First-principles data

| compound | symmetry | method | remark | result |
|---|---|---|---|---|
| strontium magnesium iron oxide SrMg14FeO16 | Pmmm | r2SCAN+U | - | EFG Vzz (Sr) -13.4 ×10²¹ V/m²; η of the EFG at Sr 0.01; magnitude of the Sr quadrupole coupling constant 99.1 MHz; highest zero-field quadrupole resonance frequency of the Sr nuclei 16.5 MHz; EFG Vzz (Fe) 9.65 ×10²¹ V/m²; η of the EFG at Fe 0.33 |
| palladium platinum boride PdPtB | P2/m | DFT (r2SCAN) | metallic, and in good metals electrons carry most of the heat | Pugh's ductility index (B/G) 4.10; longitudinal wave speed cL 4.55 km/s; sound velocity vT (shear mode) 1.95 km/s; mean sound velocity vm 2.21 km/s; Debye temp. 280 K; minimal lattice thermal conductivity (k_min) 0.85 W/m·K |
| strontium antimonide Sr3Sb4 | Fdd2 | r2SCAN+rVV10 | - | G-modulus 19.6 GPa; elastic modulus 49.3 GPa; Poisson's coefficient ν 0.26; mass per unit volume 5.15 g/cm³; hydrostatic bulk modulus 34.2 GPa; universal anisotropy index (5G_V/GR + KV/KR − 6) 0.16 |
| C12H10BiI3N2 | P-1 | r2SCAN+rVV10 shifted to the HSE06 gap | - | n(589 nm) at 39° from c 2.10; refractive index for 589 nm light polarised at an angle of 23° to the b-axis 2.23; index of refraction at 15° to the a-axis for a wavelength of 589 nm 2.44 |
| NaLiB2N2H10 | P-1 | DFT (r2SCAN) | - | effective electron mass at 17° to the [110] direction 0.82 m₀; effective electron mass at 20° to the [1−11] direction 2.1 m₀; effective electron mass at 2° to the [011] direction 4.9 m₀ |
| Zr6CO2 | P-31m | DFT (r2SCAN) | - | single-crystal elastic constant C11 275 GPa; single-crystal elastic constant C12 119 GPa; single-crystal elastic constant C13 105 GPa; single-crystal elastic constant C33 286 GPa; single-crystal elastic constant C44 55.6 GPa; single-crystal elastic constant C15 -17.8 GPa |
| cesium cerium manganese oxide CsCeMnO3 | Cmcm | hybrid DFT (HSE06) | - | largest magnitude of the magnetisation integrated over one Mn-centred atomic sphere 3.87 Bohr magnetons; largest magnitude of the magnetisation integrated over one Ce-centred atomic sphere 0.93 Bohr magnetons |
| ZrHSeCl | R3m | hybrid DFT (HSE06) | - | theoretical smallest direct gap 2.84 eV; theoretical band-gap energy (incl. SOC) 2.49 eV; theoretical spin-orbit-corrected direct band-gap energy 2.70 eV |
| BiCrO4F | C2/m | DFT (r2SCAN) | - | mean Bader atomic volume of bismuth 16.4 Å3; mean Bader atomic volume of chromium 7.3 Å3; mean Bader atomic volume of oxygen 16.6 Å3; mean Bader atomic volume of fluorine 16.1 Å3 |
| YAg3Zn8 | P3m1 | DFT (r2SCAN) | - | free-carrier plasma frequency 3.91 eV; root-mean-square Fermi velocity 4.77 ×10⁵ m/s; ρ0λ product 17.1 ×10⁻¹⁶ Ω m²; minimum plasma frequency 3.67 eV; ωp,max 4.35 eV; resistivity × MFP along the best axis 14.9 ×10⁻¹⁶ Ω m² |
| V-Cr compound V3Cr2 | I4/mmm | DFT (r2SCAN) | - | E_form 0.02 eV per atom |
| calcium pernitride | I4/mmm | hybrid DFT (HSE06) | - | hole effective mass along the heaviest direction 1.5 m₀; density-of-states mass md* for holes 2.2 m₀; hole effective density of states (Nv) at 300 K 8.3e+19 cm⁻³ |
| Hf-Zr-Ti-Al compound HfZrTiAl | I-4m2 | DFT (r2SCAN) | - | free-carrier plasma frequency 2.92 eV; root-mean-square Fermi velocity 2.25 ×10⁵ m/s; ρ0λ product 14.9 ×10⁻¹⁶ Ω m²; minimum plasma frequency 1.81 eV; ωp,max 3.34 eV; resistivity × MFP along the best axis 11.8 ×10⁻¹⁶ Ω m² |
| Na3Ba2SrBiSb2 | Amm2 | r2SCAN+rVV10 | - | electron effective mass along [100] 0.17 m₀; electron effective mass me* along the b direction 0.85 m₀; electron m* (∥ c) 0.94 m₀ |
| CmTeCl | P4/nmm | hybrid DFT (HSE06) | - | theoretical band gap Eg 0.78 eV |
| RbLa(CO3)2 | C2/c | DFT (r2SCAN) | - | mean Bader atomic volume of rubidium 25.7 Å3; mean Bader atomic volume of lanthanum 18.5 Å3; mean Bader atomic volume of carbon 3.3 Å3; mean Bader atomic volume of oxygen 16.5 Å3 |
| iron cobalt silicide Fe2Co5Si | Pbam | DFT (r2SCAN) | - | free-carrier plasma frequency 4.44 eV; root-mean-square Fermi velocity 3.99 ×10⁵ m/s; ρ0λ product 12.9 ×10⁻¹⁶ Ω m²; minimum plasma frequency 4.08 eV; ωp,max 4.78 eV; resistivity × MFP along the best axis 11.2 ×10⁻¹⁶ Ω m² |
| Ba5Cr5O14 | C2/m | r2SCAN+U | - | G-modulus 54.8 GPa; elastic modulus 141 GPa; Poisson's coefficient ν 0.29; mass per unit volume 5.71 g/cm³; hydrostatic bulk modulus 109 GPa; universal anisotropy index (5G_V/GR + KV/KR − 6) 0.29 |
| ordered Ag2Te0.5S0.5 | C2/c | DFT (r2SCAN) | - | imaginary dielectric function ε2 (interband only) at 0.5 eV 3.7; imaginary dielectric function ε2 (interband only) at 0.75 eV 3.7; imaginary dielectric function ε2 (interband only) at 1 eV 3.7; imaginary dielectric function ε2 (interband only) at 1.25 eV 4.5; imaginary dielectric function ε2 (interband only) at 1.5 eV 5.5; imaginary dielectric function ε2 (interband only) at 2 eV 8.2 |
| Y6Sb2As3Te | C2/m | r2SCAN+rVV10 | - | PDOS(EF) of yttrium 4d orbitals per eV per atom of Y 0.29; PDOS(EF) of antimony 5s orbitals per eV per atom of Sb 0.001; PDOS(EF) of antimony 5p orbitals per eV per atom of Sb 0.069; PDOS(EF) of arsenic 4s orbitals per eV per atom of As 0.001; PDOS(EF) of arsenic 4p orbitals per eV per atom of As 0.046; PDOS(EF) of tellurium 5s orbitals per eV per atom of Te 0.001 |
| Sr2CeNpP4 | P2/m | r2SCAN+rVV10 | - | number of electrons in occupied 3p states per P atom 4.1; P 3p-band center vs. VBM (occupied states) -1.53 eV |
| sodium uranium nitride Na2UN3 | C2/m | DFT (r2SCAN) | - | mh* along b 0.86 m₀; m* of holes at 6° from the a-axis 1.9 m₀; hole effective mass mh* at 6° from the (001) normal 11 m₀ |
| Sr-Pt-Bi compound SrPt4Bi | F-43m | DFT (r2SCAN) | - | DOS at EF 0.78 per eV per atom |
| Ag2CuGeS4 | Pmn21 | DFT (r2SCAN) | - | G-modulus 17.5 GPa; elastic modulus 48.3 GPa; Poisson's coefficient ν 0.38; mass per unit volume 4.81 g/cm³; hydrostatic bulk modulus 66.5 GPa; universal anisotropy index (5G_V/GR + KV/KR − 6) 0.69 |
| Sr3P2S8 | P-3m1 | DFT (r2SCAN) | - | average electron effective mass 0.51 m₀ |
| calcium cobalt phosphide CaCo2P2 | I4/mmm | DFT (r2SCAN) | - | number of electrons in occupied 3d states per Co atom 8.0; occupied Co 3d band centre relative to EF -2.25 eV; number of electrons in occupied 3p states per P atom 3.9; occupied P 3p band centre relative to EF -4.84 eV |
| Sc2MnCuGa4 | Amm2 | DFT (r2SCAN) | - | bulk modulus K 95 GPa |
| ordered Sr0.75Ca0.25O | Cmmm | DFT (r2SCAN) | - | Pugh's ductility index (B/G) 1.55; longitudinal wave speed cL 6.26 km/s; sound velocity vT (shear mode) 3.68 km/s; mean sound velocity vm 4.08 km/s; Debye temp. 479 K; minimal lattice thermal conductivity (k_min) 1.2 W/m·K |
| Cs2TlUBr6 | Pmmn | r2SCAN+U | - | dNN(U–Br) 2.89 Å; dNN(Tl–Br) 3.24 Å; dNN(Cs–Br) 3.69 Å |
| Ba2Mn2As2O | C2/m | DFT (r2SCAN) | - | average electron effective mass 0.77 m₀ |
| Ba-Au-Bi compound Ba2Au2Bi3 | C2/m | r2SCAN+rVV10 | - | PDOS(EF) of barium 5d orbitals per eV per atom of Ba 0.31; PDOS(EF) of gold 5d orbitals per eV per atom of Au 0.060; PDOS(EF) of bismuth 6s orbitals per eV per atom of Bi 0.021; PDOS(EF) of bismuth 6p orbitals per eV per atom of Bi 0.34 |
| Mg3ZnBi | P21/m | DFT (r2SCAN) | - | free-carrier plasma frequency 4.09 eV; root-mean-square Fermi velocity 7.43 ×10⁵ m/s; ρ0λ product 23.3 ×10⁻¹⁶ Ω m²; minimum plasma frequency 3.43 eV; ωp,max 4.44 eV; resistivity × MFP along the best axis 19.9 ×10⁻¹⁶ Ω m² |